Nb2PAs (space group P-6m2), on the lattice of Cr2PAs / DFT-PBE / mean distance to the nearest neighbour: 2.452 Å / mean distance from the Nb site to its 8 nearest neighbours: 2.543 Å
PbSrHf2O6 (space group Pmm2) / DFT-PBEsol (remark: doubtful: it includes the strain energy of another functional's geometry) / formation energy: -3.1 eV per atom
Se (space group P3121) / PBE+D3(BJ) / hole mass (harmonic mean over directions): 0.234 m_e [measured: hole mass 1.4 m_e (trigonal, density-of-states)]
YNbO4 (space group I-4m2) / DFT-PBEsol (remark: doubtful) / mean electron effective mass: 0.46 electron masses